Calculated properties

Task: estimate the r²SCAN + spin-orbit coupling result for electrons in the conduction band of Pd2Ni2Ti2ZrAs4 (space group Pm) (remark: The undoped crystal's own electrons and holes change the coefficient by 10 μV/K or more up to 10²¹ per cm³ at 300 K, up to 10²¹ at 600 K and up to 10²¹ at 900 K, and the second set's often at heavier doping and lower temperature too. Those values, of which some even have their sign reversed, hang on the overlap, and on giving electrons and holes the same relaxation time. r2SCAN can close a real gap. HSE06 gives these bands no gap).
Answer: maximum power factor per unit relaxation time (PF/τ) at 300 K 8.1 ×10¹⁰ W/(m K² s), maximum power factor per unit relaxation time (PF/τ) at 600 K 6.6 ×10¹⁰ W/(m K² s) and maximum power factor per unit relaxation time (PF/τ) at 900 K 2.3 ×10¹⁰ W/(m K² s)

Q: What does HSE06 + spin-orbit coupling give for electrons in the conduction band of Al3GaAs4 (space group P-43m)?
A: The thermoelectric power (TEP) at 300 K with doping of 1e+18 per cubic centimetre is -268 μV K⁻¹, the thermoelectric power (TEP) at 300 K with doping of 1e+19 per cubic centimetre is -118 μV K⁻¹, the thermoelectric power (TEP) at 300 K with doping of 1e+20 per cubic centimetre is -91 μV K⁻¹ and the thermoelectric power (TEP) at 300 K with doping of 1e+21 per cubic centimetre is -32 μV K⁻¹.

Q: What does DFT (r2SCAN) give for BeMgTe2 (space group P-4m2) (remark: signs depend on the cell's orientation)?
A: The second-order NLO tensor element d31 is -6.99 pm/V.

Task: estimate the r²SCAN+rVV10 result for lithium thioethoxide (space group P21/c).
Answer: highest phonon frequency ω_max 3109 cm⁻¹, phonon band center 1078 cm⁻¹, first-moment Debye temperature 2069 K, max. phononic bandgap width 1502 cm⁻¹, ZPVE 200.6 meV per atom and isochoric specific heat capacity (298 K) 1.50 J/(g K)

Q: What does DFT (r2SCAN) give for ZnY2BaO5 (space group Pnma)?
A: The average linear thermal expansion coefficient at 300 K is 11.1 ppm/°C, the average linear CTE (300–1000 K) is 12.3 ppm/°C, the mean linear CTE at 300 K (full QHA) is 11.7 ppm/°C, the Grüneisen parameter γ at 300 K is 1.78, the thermal pressure coefficient at 300 K is 4.5 MPa/K and the ZPE-induced relative change in equilibrium volume is 0.70 % of volume.

Task: estimate the r²SCAN+rVV10 result for Nb2CoS6 (space group P-1).
Answer: square root of the a-axis mean-square displacement of S at 298 K 0.100 Å, rms displacement u_rms of S along [010] at T = 298 K 0.089 Å and u_rms,∥c(S, 298 K) 0.085 Å

Task: estimate the r²SCAN+U result for β-BaV2P4O14.
Answer: square root of the a-axis mean-square displacement of Ba at 298 K 0.127 Å, rms displacement u_rms of Ba along [010] at T = 298 K 0.093 Å, u_rms,∥c(Ba, 298 K) 0.135 Å, square root of the a-axis mean-square displacement of V at 298 K 0.066 Å, rms displacement u_rms of V along [010] at T = 298 K 0.065 Å and u_rms,∥c(V, 298 K) 0.072 Å

Q: What does r²SCAN+U give for Co2MgSbO6 (space group R3)?
A: The average on-site force constant of Mg is 156 N/m, the average on-site force constant of Co is 318 N/m, the average on-site force constant of Sb is 586 N/m and the average on-site force constant of O is 240 N/m.

Q: What does DFT (r2SCAN) give for RbCa(CO3)F (space group P-62m)?
A: The F_vib including zero-point energy at 50 K is 78 meV per atom, the F_vib including zero-point energy at 100 K is 75 meV per atom, the F_vib including zero-point energy at 200 K is 60 meV per atom, the F_vib including zero-point energy at 298 K is 38 meV per atom, the F_vib including zero-point energy at 600 K is -66 meV per atom and the F_vib including zero-point energy at 1000 K is -255 meV per atom.

Task: estimate the r²SCAN+rVV10 result for defect chalcopyrite cadmium aluminum selenide (at 300 K).
Answer: frequency at 50% cumulative lattice thermal conductivity 32 cm⁻¹ and frequency at 90% cumulative lattice thermal conductivity 70 cm⁻¹

Q: What does PBEsol + spin-orbit coupling give for In8IrLa2 (space group P4/mmm)?
A: The temperature coefficient of resistivity at 300 K is 0.34 % per K, the ρ(77 K) is 4.9 μΩ cm, the 300 K resistivity of a 8 nm line along the most conductive of the three axes is 32 μΩ cm, the current-weighted carrier mean free path ℓ (300 K) is 8.1 nm, the transport relaxation time τ_tr (Drude model, 300 K) is 11 fs and the electronic thermal conductivity from the Wiedemann–Franz law at 300 K is 31 W m-1 K-1.

Q: What does r²SCAN + spin-orbit coupling give for Cu2ZnSiSe4 (space group Pmn21) (remark: The undoped crystal's own electrons and holes change the coefficient by 10 μV/K or more up to 10¹⁸ per cm³ at 900 K, and the second set's often at heavier doping and lower temperature too. Those values hang on the gap, and on giving electrons and holes the same relaxation time. r2SCAN usually makes a gap too narrow. HSE06 gives these bands a gap of 1.64 eV)?
A: The Seebeck coefficient S of the undoped material at 600 K is -543 μV K⁻¹ and the Seebeck coefficient S of the undoped material at 900 K is -384 μV K⁻¹.